Calculated properties

| Compound | Symmetry | Functional | Energy of formation [eV per atom] |
|---|---|---|---|
| MgZnCdHgSe4 | I-4 | LDA | -0.6 |
| Ti2MoAu | Fm-3m | PBEsol+SOC | -0.3 |
| TaTi2C2N | P3m1 | r2SCAN | -1.2 |
| rhombohedral Mg3HgO4 | R-3m, no. 166 | MACE-MPA-0 (machine-learned potential) | -2.1 |